Computed values

* CrMnCoO4 in P4122, tetragonal: r2SCAN+U enthalpy of formation -1.91 eV atom⁻¹